Simulation summary

rev-vdW-DF2 predicts that Al$_{6}$Te$_{7}$Se (Pm, monoclinic) (external pressure of 1.5 GPa) has an electronic density of states near the Fermi level (within about 0.4 eV) of 0.206 states/eV per atom.